Simulation summary

SCAN predicts that epsilon-Fe5Al8 has an electronic DOS in a window of about ±0.4 eV centered on the Fermi energy of 0.343 states/eV per atom, an electron spin polarization in an energy window around EF of -35.18 % and a largest local spin magnetic moment μ_spin of 2.126 μ_B.
r²SCAN gives Ti6CN3 [P21/m] a formation energy from the elements of -1.41 eV atom⁻¹.
r²SCAN predicts that NaGa5S9 [#1] (dopants close together) has a theoretical largest energy gap near the Fermi level of 1.405 eV and a theoretical highest occupied to lowest unoccupied eigenvalue gap of 1.405 eV.
LDA gives the CaPtAs (11-20) surface [#187] (8.4 Å thick film) an electronic DOS in a window of about ±0.2 eV centered on the Fermi energy of 0.672 states/eV per atom.
WC predicts that HfZrTa2Ge2 [I4mm] has an electronic DOS in a window of about ±0.4 eV centered on the Fermi energy of 0.493 states/eV per atom.
HSE06 predicts that W5Mo4 [I4/mmm] has a theoretical band gap of 0.00 eV.
r²SCAN predicts that Pt substituting for Pd in TaPd2 [Immm] (1 in 18) has an electronic DOS in a window of about ±0.4 eV centered on the Fermi energy of 0.555 states/eV per atom.
SevenNet-0 (machine-learned potential) predicts that FeCuPt3Pd4 [#42] has a volume per atom of 14.8 A^3/atom.